Co₆Ni₁₆Si₇ (space group I4/mmm, no. 139); DFT (r2SCAN); volume per atom 11.2 Å³ per atom
As4O9 (space group R-3m); r2SCANh; formation energy per atom -1.11 eV/atom
LiCrHfSe₄ (space group P2/m, no. 10); DFT (r2SCAN); crystallographic density Dx 5.92 g/cm3; energy relative to competing phases 5 meV atom⁻¹; atomisation energy per atom 4.38 eV/atom
FrFeSe₂ (space group C2/c, no. 15); r2SCAN+rVV10; magnetic moment per atom 0.00 μ_B/atom
SrH2 (space group Fm-3m); QSGW; calculated energy gap 4.17 eV
KGd4O2N3 (space group P63/mmc); DFT (r2SCAN) (remark: the magnetic order is undecided); maximum local magnetic moment 6.92 Bohr magnetons; magnetization 2.05 T; energy change from FM to the most stable non-FM ordering 0.0 meV per magnetic atom
Al₆Si₄C₇N₂ (space group R3̄m, no. 166); DFT (r2SCAN); volume per atom 10.8 Å³ per atom
CaCu₃Sn₄O₁₂ (space group Im3̄, no. 204); DFT (r2SCAN); formation energy per atom -1.66 eV/atom
AcCuMgSe3 (space group Cmcm); hybrid DFT (HSE06); calculated energy gap 2.01 eV
NbNiP₂ (space group Pnma, no. 62); DFT (r2SCAN); calculated energy gap 0.00 eV
LiMnPO4·3H2O (space group P31c); r2SCAN+U+rVV10; volume per atom 8.0 Å³ per atom
Ga₂IrO₆ (space group P4₂/mnm, no. 136); DFT (r2SCAN); volume per atom 10.2 Å³ per atom
URuB4 (space group Cmmm); DFT (PBE); magnetic moment per atom 0.00 μ_B/atom
Li₂RuVO₆ (space group R3, no. 146); r2SCAN+rVV10; calculated energy gap 1.10 eV
HgWO₄ (space group C2/c, no. 15); DFT (r2SCAN); crystallographic density Dx 9.08 g/cm3; energy relative to competing phases -29 meV atom⁻¹; atomisation energy per atom 5.00 eV/atom; vs expt.: density = 9.212 g/cm³ (monoclinic)
CsHgF (space group P4/nmm, no. 129); r2SCAN+rVV10; crystallographic density Dx 6.97 g/cm3; atomisation energy per atom 2.66 eV/atom